formula, case, theory, remark, "segregation energy at the most stable site, relative to the most stable site in bulk Cu (negative = bound) [eV]"
P at the Σ9 (221)[1-10] symmetric tilt boundary in face-centred cubic Cu, areal solute density 1.3 atoms/nm², RPBE, the same calculation in r2SCAN missed its lab check, -0.51